First-principles data

Formula; System; Theory; Remark; Vacuum-aligned HOMO level of the starting slab [eV]; Lowest unoccupied orbital energy of the initial slab on the absolute vacuum scale [eV]; Vacuum-aligned highest occupied level of the product slab, free of gaseous products [eV]; Bottom of the slab's unoccupied states relative to vacuum at the end of the step, with any evolved gas removed [eV]
α-cristobalite SiO2(101) with 4.9 NH2 per nm²; "etch step (*O)SiF3 + HF(g) + NH3(g) → *OH + NH3(g) + SiF4(g) (HF breaking the last Si-O back bond, with NH3 as the proton's relay; once the site has reacted with 2 HF), 1.63 nm² cell"; r2SCAN+rVV10; the surface is metastable, as it has a lower form; -6.18; -0.70; -5.86; -0.62